Computed values

compound; system; theory; remark; result
bare GaN(10-10); "band of the antisymmetric Ga-N stretch of N bonded to three Ga and Hf (mixed with the symmetric Hf-N stretch of N bonded to three Ga and Hf; the highest in wavenumber of 3 such; one mode per cell) at the reacting site after the step Hf(NMe2)4 → Hf(NMe2)3* + NMe2*, 1.0 nm² cell"; rev-vdW-DF2; the product may have lower forms; mean length of the bonds involved in the stretch 1.944 Å
amorphous InGaZnO4 surface model (OH coverage = 6.9 nm⁻²); "band of the Ga-O stretch of OH bonded to Ga and W (mixed with the antisymmetric W-F stretch of F bonded to W; Ga-F stretch of F bonded to Ga and W; one mode per cell) at the reacting site before the step O-H* + O-WF5* → (O)2WF4* + HF (earlier: WF6 binds at O-H and loses F as HF), in-plane cell area of 1.2 nm²"; r2SCAN+rVV10; one small patch, and a learned potential made the glass; "mean length of the bonds involved in the stretch 1.967 Å; Cartesian spring constant between the bonded atoms along the internuclear axis 6.4 eV/Å²; assigned motion's contribution to the vibrational band 32 %"
bare Ir(111); "band of the Hf-N stretch of N bonded to two C and Hf (mixed with the rock of CH3 bonded to N; one mode per cell) at the reacting site after the step Hf(NMe2)4 → Hf(NMe2)3* + NMe2*, 1.0 nm² cell"; r2SCAN+rVV10; the product may have lower forms; "mean length of the bonds involved in the stretch 2.050 Å; Cartesian spring constant between the bonded atoms along the internuclear axis 15.8 eV/Å²; assigned motion's contribution to the vibrational band 39 %"
hydroxylated α-Al2O3(0001), with 15.3 bridging OH per nm²; band of the antisymmetric Al-O stretch of OH bonded to two Al (one mode per cell) at the reacting site after the step Ru(chd)(CO)3 → Ru(chd)(CO)2* + CO (chd = 1,3-cyclohexadiene), 1.4 nm² cell; rev-vdW-DF2; the product may have lower forms; mean length of the bonds involved in the stretch 1.890 Å
hydroxylated m-HfO2(-111) with 2.3 terminal and 2.3 bridging OH groups per nm²; "band of the symmetric Hf-O stretch of OH bonded to two Hf (mixed with the bend of OH bonded to two Hf; Hf-O stretch of OH bonded to two Hf; 2 modes per cell) at the reacting site after the step O-H* + HfCl4 → O-HfCl3* + HCl, in-plane cell area of 1.3 nm²"; r2SCAN+rVV10; the product may have lower forms; "mean length of the bonds involved in the stretch 2.116 Å; Cartesian spring constant between the bonded atoms along the internuclear axis 6.4 eV/Å²"
uncovered (0001) face of ruthenium; "band of the symmetric Ru-C stretch of CH2 bonded to C and three Ru (mixed with the skeletal bend at Ru bonded to C and 9 Ru; one mode per cell) at the reacting site before the step Et* → CH2=CH2* + H* (earlier: Et is adsorbed alone), in-plane cell area of 1.0 nm²"; r2SCAN+rVV10; -; "mean length of the bonds involved in the stretch 2.205 Å; Cartesian spring constant between the bonded atoms along the internuclear axis 3.3 eV/Å²; assigned motion's contribution to the vibrational band 60 %"
Si(100)-(2×1), with one OH and one H on each dimer, and every OH on the same side of the row; "band of the symmetric Mo-O stretch of O bonded to Mo and Si (mixed with the Si-O stretch of O bonded to Mo and Si; one mode per cell) at the reacting site after the step O-H* + O-MoO2Cl* → (O)2MoO2* + HCl (earlier: MoO2Cl2 binds at O-H and loses Cl as HCl), 1.2 nm² cell"; PBEsol; the product may have lower forms; mean length of the bonds involved in the stretch 1.885 Å
amorphous SiO2 surface model (OH coverage = 4.1 nm⁻²); "band of the O-H stretch of hydrogen-bonded OH bonded to Si (the highest in wavenumber of 3 such; one mode per cell) at the reacting site after the step O-H* + SiMe3(OEt) → O-SiMe2(OEt)* + CH4, in-plane cell area of 1.5 nm²"; rev-vdW-DF2; "one small patch, and a learned potential made the glass; the product may have lower forms"; mean length of the bonds involved in the stretch 0.993 Å
bare Mo(110); band of the antisymmetric C-H stretch of CH3 bonded to Al and Mo (one mode per cell) at the reacting site after the step AlMe3 → AlMe2* + Me*, 1.1 nm² cell; rev-vdW-DF2; the product may have lower forms; mean length of the bonds involved in the stretch 1.104 Å
germanium (100)-(2×1) surface with one SH group and one hydrogen atom per dimer and the groups lined up on one side of the row; band of the Ge-S stretch of SH bonded to Ge (3 modes per cell) at the reacting site before the step S-H* + Hf(NMe2)4 → S-Hf(NMe2)3* + HNMe2, in-plane cell area of 1.3 nm²; rev-vdW-DF2; -; mean length of the bonds involved in the stretch 2.268 Å
(0001)-oriented β-Si3N4 with 6.0 NH2 and 6.0 NH surface species per nm²; "band of the C-C stretch of CH2 bonded to C and Si (mixed with the rock of CH3 bonded to C; C-C stretch of CH3 bonded to C; the lower in wavenumber of 2 such; one mode per cell) at the reacting site after the step N-H* + Si(nPr)Cl3 → N-Si(nPr)Cl2* + HCl, in-plane cell area of 1.5 nm²"; rev-vdW-DF2; the product may have lower forms; mean length of the bonds involved in the stretch 1.532 Å
bare monoclinic ZrO2(-111); "band of the antisymmetric C-H stretch of CH3 bonded to N (the lower in wavenumber of 2 such; one mode per cell) at the reacting site after the step SiMe3(NMe2) → SiMe3* + NMe2*, 1.3 nm² cell"; PBEsol; the product may have lower forms; mean length of the bonds involved in the stretch 1.110 Å